rev-vdW-DF2//r2SCAN+rVV10 gives the reaction Mg* + 2 HCl(g) + CH3CN(g) → Mg vacancy holding 2 H + MgCl2(CH3CN)(g) at a top Mg atom (originally bonded to 5 O) on MgO (100) surface, no adsorbates (1.41 nm² surface cell) (remark: not checked against measurements) an overall reaction energy per atom removed of 0.01 eV.

RPBE//r2SCAN+rVV10 predicts that the reaction Sn* + 4 F* + 3 CH3SH(g) → Sn vacancy + SnF(SCH3)3(g) + 3 HF(g) at a top Sn atom (originally bonded to 5 O and 1 F) on fluorinated rutile SnO2(110) slab with 9.3 surface F per nm² (1.29 nm² surface cell) (remark: r2SCAN+rVV10 missed its lab check on which materials etch; sensitive to the slab's thickness) has an overall reaction energy per atom removed of 2.24 eV.

ωB97M-V//r2SCAN+rVV10 gives the etch reaction LaCl3(s) + 2 Htfac(g) → LaCl(tfac)2(g) + 2 HCl(g) (tfac = trifluoroacetylacetonate) of periodic bulk crystal of LaCl3 (space group P63/m) (remark: only r2SCAN+rVV10 has a lab check's verdict) an overall reaction energy per atom removed of 2.69 eV.

HSE06-D3(BJ)//r2SCAN+rVV10 gives the reaction Sc* + 3 F* + 2 NH3(g) → Sc vacancy + ScF3(NH3)2(g) at a top Sc atom (originally bonded to 6 F) on ScF3(100) (6-fold coordinated site) (1.62 nm² surface cell) (remark: not checked against measurements; includes a rearrangement of the surface; the vacancy's form may be peculiar to r2SCAN+rVV10) an overall reaction energy per atom removed of 2.57 eV.

rev-vdW-DF2//r2SCAN+rVV10 gives the etch reaction PbF2(s) + H2(g) → PbHF(g) + HF(g) of periodic bulk crystal of PbF2 (space group Fm-3m) (remark: only r2SCAN+rVV10 has a lab check's verdict) an overall reaction energy per atom removed of 3.54 eV.

r2SCAN+rVV10 predicts that the reaction Zn* + 2 F* + 2 CF3COOH(g) → Zn vacancy + Zn(CF3COO)2(g) + 2 HF(g) at a top Zn atom (originally bonded to 5 F) on (110) surface of ZnF2 (1.65 nm² surface cell) (remark: this method missed its lab check on which materials etch) has an overall reaction energy per atom removed of 3.55 eV.

RPBE//r2SCAN+rVV10 gives the reaction Al* + 3 F* + Hdmae(g) → Al vacancy + AlF2(dmae)(g) + HF(g) (dmae = 2-dimethylaminoethoxide) at a top Al atom (originally bonded to 3 F and 3 O) on fluorinated α-Al2O3(0001), θ(F) = 10.2 nm⁻² (with surface reconstruction, 1.37 nm² surface cell) (remark: r2SCAN+rVV10 missed its lab check on which materials etch; the surface has many rebuilt forms, and lower ones may exist) an overall reaction energy per atom removed of 2.26 eV.

HSE06-D3(BJ)//r2SCAN+rVV10 gives the reaction Hf* + 4 F* + 2 Zn(C2H5)2(g) → Hf vacancy + HfF2(C2H5)2(g) + 2 ZnF(C2H5)(g) at a top Hf atom (originally bonded to 6 F) on (-111) surface of HfF4 (1.78 nm² surface cell) (remark: r2SCAN+rVV10 missed its lab check on which materials etch) an overall reaction energy per atom removed of 4.98 eV.

ωB97M-V//r2SCAN+rVV10 gives the etch reaction MnCl2(s) + HNMe2(g) → MnCl(NMe2)(g) + HCl(g) of bulk MnCl2 (space group R-3m) (remark: only r2SCAN+rVV10 has a lab check's verdict) an overall reaction energy per atom removed of 3.88 eV.

rev-vdW-DF2//r2SCAN+rVV10 predicts that the reaction Ba* + 2 F* + 2 Al(CH3)3(g) → Ba vacancy + Ba(CH3)2(g) + 2 AlF(CH3)2(g) at a top Ba atom (originally bonded to 7 F) on BaF2(111) (1.48 nm² cell) (remark: r2SCAN+rVV10 missed its lab check on which materials etch) has an overall reaction energy per atom removed of 6.98 eV.

ωB97M-V//r2SCAN+rVV10 predicts that the reaction Zr* + 4 F* + 2 CH3CN(g) → ZrF4(CH3CN)2(g) at the added Zr atom (originally bonded to 6 F) on β-ZrF4(100) with one added ZrF4 unit (1.54 nm² surface cell) (remark: not checked against measurements) has an overall reaction energy per atom removed of 0.76 eV.

RPBE//r2SCAN+rVV10 predicts that the reaction Ga* + 3 F* + Si(CH3)3(OCH3)(g) → Ga vacancy + GaF2(OCH3)(g) + SiF(CH3)3(g) at a top Ga atom (originally bonded to 6 F) on GaF3(01-12) (6-fold coordinated site) (2.01 nm² surface cell) (remark: r2SCAN+rVV10 missed its lab check on which materials etch) has an overall reaction energy per atom removed of 1.69 eV.

RPBE//r2SCAN+rVV10 gives the reaction Y* + 3 F* + 3 HCOOH(g) → Y vacancy + Y(HCOO)3(g) + 3 HF(g) at a top Y atom (originally bonded to 3 O and 3 F) on fluorinated Y2O3(111) surface of the bixbyite phase at a F coverage of 3.1 nm⁻² (1.94 nm² surface cell) (remark: r2SCAN+rVV10 missed its lab check on which materials etch) an overall reaction energy per atom removed of 6.03 eV.

RPBE//r2SCAN+rVV10 gives the reaction Y* + 3 F* + 2 SiI4(g) → Y vacancy + YFI2(g) + 2 SiFI3(g) at a top Y atom (originally bonded to 8 F) on YF3(010) (1.66 nm² cell) (remark: r2SCAN+rVV10 missed its lab check on which materials etch) an overall reaction energy per atom removed of 2.80 eV.

ωB97M-V//r2SCAN+rVV10 predicts that the etch reaction CuCl(s) + CF3COOH(g) → Cu(CF3COO)(g) + HCl(g) of periodic bulk crystal of CuCl (space group F-43m) (remark: only r2SCAN+rVV10 has a lab check's verdict) has an overall reaction energy per atom removed of 2.89 eV.

r2SCAN+rVV10 gives the reaction Ga* + 3 HCl(g) + 2 NMe3(g) → Ga vacancy holding 3 H + GaCl3(NMe3)2(g) at a top Ga atom (originally bonded to 3 O) on Ga2O3(010) (β phase, bare surface) (1.37 nm² surface cell) (remark: not checked against measurements; the surface is metastable, as it has a lower form) an overall reaction energy per atom removed of -6.38 eV.